Calculated properties

At the r2SCAN+U level, Ba$_{4}$SrFeSb$_{2}$O$_{12}$ (Fmm2, no. 42) shows a density of 6.33 g/cm³ and an energy above competing phases of 32 meV/atom.

According to r2SCAN+rVV10, Ba2ErTaO6 (I4/m) has a density of 8.08 g/cm³ and an energy above competing phases of -104 meV/atom.

According to r2SCAN meta-GGA, HgBe$_{5}$I$_{12}$ (I222, no. 23) has a density of 4.11 g/cm³, an energy above competing phases of 19 meV/atom and a cohesive energy of 2.52 eV/atom.

According to r2SCAN+rVV10, CsTeO$_{2}$F (Cm, no. 8) has a density of 5.09 g/cm³, an energy above competing phases of 61 meV/atom and a cohesive energy of 3.78 eV/atom.

At the r2SCAN meta-GGA level, TiNb2B (Cmcm) shows a density of 7.09 g/cm³, an energy above competing phases of 63 meV/atom, a cohesive energy of 6.32 eV/atom and a states at Fermi level of 1.02 per eV per atom.

At the r2SCAN+D4 level, ZrNbTe (P4/nmm) shows a density of 7.29 g/cm³, an energy above competing phases of 117 meV/atom and a states at Fermi level of 0.85 per eV per atom.

According to r2SCAN meta-GGA, ZnAu2O2 (P41212) has a density of 11.28 g/cm³, a cohesive energy of 3.37 eV/atom and a states at Fermi level of 0.016 per eV per atom.

At the r2SCAN meta-GGA level, Ru$_{2}$Ir$_{2}$BeSi$_{2}$ (Pnma, no. 62) shows a density of 12.51 g/cm³, a cohesive energy of 6.30 eV/atom and a states at Fermi level of 0.478 per eV per atom.

According to r2SCAN+rVV10, K$_{2}$OsO$_{2}$F$_{4}$ (I4/mmm, no. 139) has a density of 4.54 g/cm³, an energy above competing phases of 42 meV/atom and a cohesive energy of 4.41 eV/atom.

According to r2SCAN+rVV10, layered α-LiAlO$_{2}$ has a density of 3.45 g/cm³, an energy above competing phases of -89 meV/atom and a cohesive energy of 5.78 eV/atom. In experiments on LiAlO2 (R-3m), the density is 3.4 g/cm³ (α, theoretical density).

According to r2SCAN+rVV10, Cs5InPb8 (R-3m) has a density of 6.79 g/cm³, an energy above competing phases of -8 meV/atom and a cohesive energy of 2.58 eV/atom.

According to r2SCAN meta-GGA, Zr5Pt3 (P63/mcm) has a density of 10.86 g/cm³, an energy above competing phases of 16 meV/atom, a cohesive energy of 6.59 eV/atom and a states at Fermi level of 0.97 per eV per atom.

According to r2SCAN+rVV10, BiSnTe (P4/nmm) has a density of 7.88 g/cm³, an energy above competing phases of 68 meV/atom, a cohesive energy of 2.96 eV/atom and a states at Fermi level of 0.34 per eV per atom.

At the r2SCAN meta-GGA level, MgZrNi$_{4}$ (F$\bar{4}$3m, no. 216) shows a density of 7.39 g/cm³, an energy above competing phases of -36 meV/atom, a cohesive energy of 4.72 eV/atom and a states at Fermi level of 0.49 per eV per atom.

At the r2SCAN meta-GGA level, Na$_{2}$NiHfO$_{4}$ (P2/m, no. 10) shows a density of 6.39 g/cm³, an energy above competing phases of 41 meV/atom and a cohesive energy of 5.45 eV/atom.

According to r2SCAN meta-GGA, Gd$_{3}$InO$_{6}$ (R$\bar{3}$, no. 148) has a density of 7.53 g/cm³, an energy above competing phases of 8 meV/atom and a cohesive energy of 6.40 eV/atom.

At the r2SCAN meta-GGA level, Ca$_{3}$Ta$_{2}$Nb$_{4}$O$_{12}$ (Pmc2$_{1}$, no. 26) shows a density of 6.55 g/cm³, an energy above competing phases of 112 meV/atom, a cohesive energy of 6.73 eV/atom and a states at Fermi level of 0.24 per eV per atom.

At the r2SCAN+rVV10 level, Mg$_{7}$Sn$_{2}$Sb$_{2}$ (R$\bar{3}$m, no. 166) shows a density of 3.82 g/cm³, an energy above competing phases of 11 meV/atom and a cohesive energy of 2.65 eV/atom.

According to r2SCAN meta-GGA, Y$_{4}$In$_{3}$SnN$_{4}$ (P4/nmm, no. 129) has a density of 6.39 g/cm³, an energy above competing phases of 72 meV/atom, a cohesive energy of 5.07 eV/atom and a states at Fermi level of 0.19 per eV per atom.

According to r2SCAN meta-GGA, NaSrVSiO$_{6}$ (F$\bar{4}$3m, no. 216) has a density of 4.78 g/cm³, an energy above competing phases of 193 meV/atom and a cohesive energy of 5.63 eV/atom.

According to r2SCAN meta-GGA, high-pressure orthorhombic WO$_{2}$ has a density of 11.00 g/cm³, an energy above competing phases of -5 meV/atom and a cohesive energy of 6.65 eV/atom. In the lab, WO2 (MoO2 type, monoclinic, P21/c) shows a density of 10.82 g/cm³ (X-ray). In the lab, WO2 (P21/c) shows a cohesive energy of 6.63 eV per atom (atomization enthalpy at 298 K, from measured heats, thermochemical cycle).

At the r2SCAN+rVV10 level, WOF4 (I4) shows a density of 5.80 g/cm³, an energy above competing phases of -19 meV/atom and a cohesive energy of 5.28 eV/atom. Experiment gives WOF4 (monoclinic, C2/m) a density of 5.07 g/cm³ (298 K).

At the r2SCAN+rVV10 level, vacancy-ordered double perovskite Cs$_{2}$TeCl$_{6}$ (Fm$\bar{3}$m, no. 225) shows a density of 3.60 g/cm³, an energy above competing phases of -107 meV/atom and a cohesive energy of 2.94 eV/atom. Experiment gives it a density of 3.49 g/cm³ (K2PtCl6 type, 298 K, pycnometry in toluene).

At the r2SCAN+U level, Ba16Mn8O25 (P2) shows a density of 5.85 g/cm³ and an energy above competing phases of 33 meV/atom.